Calculated properties

trigonal PdNiIn3 (#164), (10-10) slab, 7.7 Å thick layer
functional: DFT-r2SCAN
density of electronic states g(E) within roughly 0.2 eV on either side of the Fermi level: 0.420 states/eV per atom

CoRhF6 (R-3), (11-20) surface, 5.0 Å film
functional: DFT-PBEsol
density of electronic states g(E) within roughly 0.2 eV on either side of the Fermi level: 0.628 states/eV per atom
spin polarization near the Fermi level: -92.46 %
highest spin magnetic moment among all atomic sites: 2.719 μB

orthorhombic Y2Ni2Ga (#71), (010) slab, 10.6 Å thick layer
functional: DFT-r2SCAN
density of electronic states g(E) within roughly 0.2 eV on either side of the Fermi level: 0.797 states/eV per atom

tetragonal CaYPt2 (#123), (110) slab, 12.2 Å thick layer
functional: vdW-DF-C09
remark: doubtful
density of electronic states g(E) within roughly 0.2 eV on either side of the Fermi level: 0.531 states/eV per atom

tetragonal Pd4As (#114), (001) slab, 11.3 Å thick layer
functional: DFT-r2SCAN
density of electronic states g(E) within roughly 0.2 eV on either side of the Fermi level: 0.581 states/eV per atom

LaPt2ZnSi (P4/nmm)
functional: DFT-PBEsol
density of electronic states g(E) within roughly 0.2 eV on either side of the Fermi level: 0.744 states/eV per atom

rhombohedral Pt2NiAg (#166), (11-20) slab, 4.1 Å thick layer
functional: DFT-HSE06
density of electronic states g(E) within roughly 0.2 eV on either side of the Fermi level: 0.303 states/eV per atom
spin polarization near the Fermi level: -6.40 %
highest spin magnetic moment among all atomic sites: 1.423 μB

rhombohedral FeCo4 (#166), (0001) slab, 4.0 Å thick layer
functional: PBEsol+SOC
density of electronic states g(E) within roughly 0.2 eV on either side of the Fermi level: 1.347 states/eV per atom
highest spin magnetic moment among all atomic sites: 2.744 μB
max. abs. orbital moment on a single atom: 0.102 μB

trigonal Mg7In2 (#162)
functional: PBEsol+D3(BJ)
remark: doubtful
density of electronic states g(E) within roughly 0.2 eV on either side of the Fermi level: 0.327 states/eV per atom

orthorhombic SrCo2Ga5 (#71), (100) slab, 5.9 Å thick layer
functional: r2SCAN+rVV10
density of electronic states g(E) within roughly 0.2 eV on either side of the Fermi level: 0.521 states/eV per atom

Nb2Ir2In (P4/mbm)
functional: r2SCAN+D3(BJ)+SOC
density of electronic states g(E) within roughly 0.2 eV on either side of the Fermi level: 0.511 states/eV per atom

BaPdSn3 (I4mm), (100) surface, 4.9 Å film
functional: DFT-r2SCAN
density of electronic states g(E) within roughly 0.2 eV on either side of the Fermi level: 0.769 states/eV per atom

tetragonal CrGeO4 (#109), (110) slab, 8.8 Å thick layer
functional: DFT (LDA)
density of electronic states g(E) within roughly 0.2 eV on either side of the Fermi level: 0.342 states/eV per atom
spin polarization near the Fermi level: 99.91 %
highest spin magnetic moment among all atomic sites: 2.216 μB

trigonal Sc3NiAu2 (#164), (10-10) slab, 4.0 Å thick layer
functional: mTASK
density of electronic states g(E) within roughly 0.2 eV on either side of the Fermi level: 0.653 states/eV per atom

cubic Mn2ZnGa (#225), (110) slab, 8.3 Å thick layer
functional: r2SCAN+rVV10
density of electronic states g(E) within roughly 0.2 eV on either side of the Fermi level: 0.459 states/eV per atom
highest spin magnetic moment among all atomic sites: 4.116 μB

orthorhombic TaPt (#51), (001) slab, 9.9 Å thick layer
functional: DFT-HSE06
density of electronic states g(E) within roughly 0.2 eV on either side of the Fermi level: 0.598 states/eV per atom

tetragonal Co4Ga3Ge (#123), (110) slab, 10.0 Å thick layer
functional: DFT (LDA)
density of electronic states g(E) within roughly 0.2 eV on either side of the Fermi level: 0.674 states/eV per atom
spin polarization near the Fermi level: 0.02 %
highest spin magnetic moment among all atomic sites: 0.017 μB

ThSe (Pm-3m), (110) surface, 5.1 Å film
functional: DFT-HSE06
remark: doubtful
density of electronic states g(E) within roughly 0.2 eV on either side of the Fermi level: 0.567 states/eV per atom

tetragonal BaPt4Al4 (#87), (101) slab, 8.2 Å thick layer
functional: DFT-HSE06
remark: doubtful
density of electronic states g(E) within roughly 0.2 eV on either side of the Fermi level: 0.327 states/eV per atom

tetragonal CrIr (#123), (110) slab, 13.1 Å thick layer
functional: DFT-PBEsol
remark: doubtful: the cells may be in different spin or electronic states, so their differences needn't come from the stated change
density of electronic states g(E) within roughly 0.2 eV on either side of the Fermi level: 1.259 states/eV per atom

MgNi2In4 (R-3m), (10-11) surface, 11.1 Å film
functional: r2SCAN+rVV10
density of electronic states g(E) within roughly 0.2 eV on either side of the Fermi level: 0.533 states/eV per atom

tetragonal TiNi3Zn2 (#123), (110) slab, 7.7 Å thick layer
functional: WC
density of electronic states g(E) within roughly 0.2 eV on either side of the Fermi level: 0.679 states/eV per atom

MnAu3, film, in (0001) orientation,, thickness ≈ 9 Å, Pt substituted for the outermost Au
functional: DFT-r2SCAN
remark: doubtful
density of electronic states g(E) within roughly 0.2 eV on either side of the Fermi level: 0.396 states/eV per atom
spin polarization near the Fermi level: 6.78 %

ScGeTe (P4/nmm), (100) surface, 9.6 Å film
functional: DFT-HSE06
remark: doubtful
density of electronic states g(E) within roughly 0.2 eV on either side of the Fermi level: 0.421 states/eV per atom

hexagonal Zr4ZnGaC2 (#187), (11-20) slab, 8.2 Å thick layer
functional: EV93
density of electronic states g(E) within roughly 0.2 eV on either side of the Fermi level: 0.652 states/eV per atom

Ni2SnSb, film, in (010) orientation,, ~10 Å thick, indexed on the ordered crystal's axes
functional: DFT-PBEsol
density of electronic states g(E) within roughly 0.2 eV on either side of the Fermi level: 0.591 states/eV per atom

MnPdS2 (R-3m), (10-10) surface, 4.5 Å film
functional: DFT-PBEsol
density of electronic states g(E) within roughly 0.2 eV on either side of the Fermi level: 0.614 states/eV per atom
spin polarization near the Fermi level: -6.33 %
highest spin magnetic moment among all atomic sites: 2.198 μB

Ba4Ag2O (P21/m), (010) surface, 11.7 Å film
functional: DFT-PBEsol
density of electronic states g(E) within roughly 0.2 eV on either side of the Fermi level: 0.734 states/eV per atom

tetragonal RuPt5Pd4 (#123)
functional: r2SCAN+SOC
density of electronic states g(E) within roughly 0.2 eV on either side of the Fermi level: 1.409 states/eV per atom

ScNbGe, film, in (001) orientation,, thickness t ≈ 7 Å (ordered-cell indices), As substitution at the outermost Sc sites
functional: BEEF-vdW
density of electronic states g(E) within roughly 0.2 eV on either side of the Fermi level: 0.338 states/eV per atom

rhombohedral Ir3Pt (#166), (11-20) slab, 6.8 Å thick layer
functional: DFT (LDA)
density of electronic states g(E) within roughly 0.2 eV on either side of the Fermi level: 1.429 states/eV per atom

tetragonal U2N2Te (#139)
functional: PBEsol+D3(BJ)-ATM
density of electronic states g(E) within roughly 0.2 eV on either side of the Fermi level: 1.455 states/eV per atom
spin polarization near the Fermi level: 95.38 %
highest spin magnetic moment among all atomic sites: 1.432 μB